When the gas-phase dissociative ionization e⁻ + GaMe2(NCO) → GaMe2 + NCO⁺ + 2 e⁻ is calculated with CCSD(T)//ωB97X-D3(BJ) (remark: not checked against measurements), the thermochemical onset at 0 K is 16.46 eV.

When the dissociative attachment process e + BCl(NH2)2 → Cl + B(NH2)2⁻ in the gas phase is calculated with PBE0-D3(BJ)//ωB97X-D3(BJ) (remark: not checked against measurements), the thermochemical onset at 0 K is 5.32 eV.

When gas-phase negative ion formation via e⁻ + AlBrI2 → AlBrI + I⁻ is calculated with B2GP-PLYP-D3(BJ)//ωB97X-D3(BJ) (remark: not checked against measurements), the thermochemical onset at 0 K is 0.43 eV.

When loss of a neutral La atom on electron ionization of gaseous La(SH) to leave SH⁺ and 2 free electrons is calculated with PBE0-D3(BJ)//ωB97X-D3(BJ) (remark: not checked against measurements; an atom's spin-orbit lowering may be too small), the thermochemical onset at 0 K is 14.17 eV.

We ran PBE0-D3(BJ)//ωB97X-D3(BJ) on the gas-phase dissociative ionization e⁻ + GaCl3(CO) → GaCl2(CO)⁺ + Cl + 2 e⁻ (remark: not checked against measurements) and found that its thermochemical onset at 0 K is 11.70 eV.

When the gas-phase dissociative electron attachment e⁻ + BH(NMe3) → B(NMe3) + H⁻ is calculated with r2SCAN-D4//ωB97X-D3(BJ) (remark: not checked against measurements; a ground state's spin is unsure), the thermochemical onset at 0 K is 2.77 eV.

When the gas-phase ion-pair formation e⁻ + BCl2(StBu) → BCl(StBu)⁺ + Cl⁻ + e⁻ is calculated with PBE0-D3(BJ)//ωB97X-D3(BJ) (remark: not checked against measurements), the thermochemical onset at 0 K is 7.87 eV.

We ran CCSD(T)//ωB97X-D3(BJ) on the dissociative attachment process e + IrOBr → O + IrBr⁻ in the gas phase (remark: not checked against measurements; some of this molecule's thresholds have a large triples correction; spin-contaminated; a ground state's spin is unsure) and found that its thermochemical onset at 0 K is 3.29 eV.

When the gas-phase dissociative electron attachment e⁻ + HNEtMe → C2H5⁻ + NHMe (parent molecule: ethylmethylamine) is calculated with B2GP-PLYP-D3(BJ)//ωB97X-D3(BJ) (remark: not checked against measurements), the thermochemical onset at 0 K is 3.69 eV.

We ran r2SCAN-D4//ωB97X-D3(BJ) on the appearance of Ni⁺ from gas-phase NiBr under electron impact (co-products: Br + 2 e⁻) (remark: not checked against measurements; includes a large, rough spin-orbit shift) and found that its thermochemical onset at 0 K is 11.61 eV.

We ran CCSD(T)//ωB97X-D3(BJ) on the gas-phase dissociative ionization e⁻ + HfEtCl2 → HfCl2 + C2H5⁺ + 2 e⁻ (remark: not checked against measurements; spin-contaminated) and found that its thermochemical onset at 0 K is 10.91 eV.

We ran ωB97M-V//ωB97X-D3(BJ) on the gas-phase ion-pair formation e⁻ + TeO2Br2 → TeOBr2⁺ + O⁻ + e⁻ (remark: not checked against measurements; unsure, as CCSD(T) disagrees) and found that its thermochemical onset at 0 K is 10.39 eV.

We ran CCSD(T)//ωB97X-D3(BJ) on dissociative ionization of gaseous CoCl2(C2H4) by electron impact to give CoCl2 + C2H4⁺ + 2 e⁻ (remark: not checked against measurements) and found that its thermochemical onset at 0 K is 11.05 eV.

When the gas-phase dissociative electron attachment e⁻ + Cu(NEtMe) → Cu⁻ + NEtMe is calculated with PBE0-D3(BJ)//ωB97X-D3(BJ) (remark: not checked against measurements), the thermochemical onset at 0 K is 0.65 eV.

When the gas-phase dissociative electron attachment e⁻ + SiMe(SH) → SiMe + SH⁻ is calculated with CCSD(T)//ωB97X-D3(BJ) (remark: not checked against measurements), the thermochemical onset at 0 K is 1.52 eV.

When gas-phase negative ion formation via e⁻ + CoOI → CoO + I⁻ is calculated with PBE0-D3(BJ)//ωB97X-D3(BJ) (remark: not checked against measurements), the thermochemical onset at 0 K is -0.04 eV.

We ran PBE0-D3(BJ)//ωB97X-D3(BJ) on the gas-phase ion-pair formation e⁻ + Ge(tBu)Cl3 → Ge(tBu)Cl2⁺ + Cl⁻ + e⁻ (remark: not checked against measurements) and found that its thermochemical onset at 0 K is 7.76 eV.

We ran r2SCAN-D4//ωB97X-D3(BJ) on the gas-phase dissociative ionization e⁻ + AsH2Me → AsHMe⁺ + H + 2 e⁻ (remark: not checked against measurements) and found that its thermochemical onset at 0 K is 11.68 eV.

When dissociative ionization of gaseous LaCl3(PH3) by electron impact to give LaCl3 + PH3⁺ + 2 e⁻ is calculated with CCSD(T)//ωB97X-D3(BJ) (remark: not checked against measurements), the thermochemical onset at 0 K is 10.47 eV.

When the gas-phase ion-pair formation e⁻ + [AlMe2(OiPr)]2 → AlMe2(OiPr)⁺ + AlMe2(OiPr)⁻ + e⁻ is calculated with B2GP-PLYP-D3(BJ)//ωB97X-D3(BJ) (remark: not checked against measurements), the thermochemical onset at 0 K is 11.64 eV.

We ran ωB97M-V//ωB97X-D3(BJ) on the gas-phase ion-pair formation e⁻ + ZrCp2Cl → ZrCpCl⁺ + Cp⁻ + e⁻ (remark: not checked against measurements) and found that its thermochemical onset at 0 K is 8.99 eV.

When the gas-phase dissociative ionization e⁻ + SiClBrI2 → SiClBrI⁺ + I + 2 e⁻ is calculated with CCSD(T)//ωB97X-D3(BJ) (remark: not checked against measurements), the thermochemical onset at 0 K is 10.40 eV.

We ran ωB97M-V//ωB97X-D3(BJ) on the reaction LaHCl2(g) + e⁻ → LaCl2⁺(g) + H⁻(g) + e⁻ (remark: not checked against measurements) and found that its thermochemical onset at 0 K is 8.09 eV.

We ran B2GP-PLYP-D3(BJ)//ωB97X-D3(BJ) on gas-phase negative ion formation via e⁻ + C6F14 → CF3CF2CF2CF2CF2CF2 + F⁻ (parent molecule: perfluorohexane) (remark: not checked against measurements) and found that its thermochemical onset at 0 K is 1.81 eV.

We ran ωB97M-V//ωB97X-D3(BJ) on the gas-phase dissociative ionization e⁻ + B(OH)2 → B(OH)⁺ + OH + 2 e⁻ (remark: not checked against measurements) and found that its thermochemical onset at 0 K is 13.80 eV.

When the gas-phase dissociative ionization e⁻ + CoCp(CO) → CoCp + CO⁺ + 2 e⁻ is calculated with ωB97M-V//ωB97X-D3(BJ) (remark: not checked against measurements), the thermochemical onset at 0 K is 15.96 eV.

When the gas-phase dissociative ionization e⁻ + InMe2(SMe) → InMe2 + SMe⁺ + 2 e⁻ is calculated with ωB97M-V//ωB97X-D3(BJ) (remark: not checked against measurements), the thermochemical onset at 0 K is 12.33 eV.

When electron-induced dipolar dissociation (DD) of an isolated IBr molecule into I⁺ and Br⁻ is calculated with B2GP-PLYP-D3(BJ)//ωB97X-D3(BJ) (remark: not checked against measurements), the thermochemical onset at 0 K is 8.68 eV.

We ran PBE0-D3(BJ)//ωB97X-D3(BJ) on the reaction CoCl2(OH)(g) + e⁻ → CoCl(OH)⁺(g) + Cl⁻(g) + e⁻ (remark: not checked against measurements) and found that its thermochemical onset at 0 K is 8.42 eV.

We ran r2SCAN-D4//ωB97X-D3(BJ) on PbH(g) + e⁻ → Pb⁻(g) + H(g) (remark: not checked against measurements) and found that its thermochemical onset at 0 K is 1.28 eV.

We ran r2SCAN-D4//ωB97X-D3(BJ) on the gas-phase dissociative electron attachment e⁻ + SeO2Br → SeO2 + Br⁻ (remark: not checked against measurements) and found that its thermochemical onset at 0 K is -2.78 eV.

When the reaction RuCl2(g) + e⁻ → RuCl⁺(g) + Cl⁻(g) + e⁻ is calculated with PBE0-D3(BJ)//ωB97X-D3(BJ) (remark: not checked against measurements), the thermochemical onset at 0 K is 8.63 eV.